According to hybrid DFT (HSE06), K2CdGeO4 [I-4, #82] has a calculated smallest direct gap of 4.100 eV.

According to r2SCAN-L, Cu2ZnSiS4 [Pc, #7] has a calculated smallest direct gap of 1.862 eV. As measured, Cu2ZnSiS4 (wurtz-stannite, Pmn21) has a smallest direct gap of 3.32 eV (300 K).

At the hybrid DFT (HSE06) level, stannite-type Cu2CdSnS4 (uniaxial strain ∥ [110]: +1%, transverse dimensions constant) shows a calculated smallest direct gap of 1.205 eV, an energy relative to the unstrained cell of 0.686 meV/atom and a uniaxial stress, positive in tension of 1.133 GPa. Experimentally, unstrained Cu2CdSnS4 (stannite, I-42m) has a band gap of 1.29 eV (direct).

At the r2SCANh level, Sb4Se3Te3 [R-3m, #166] shows a calculated smallest direct gap of 0.314 eV.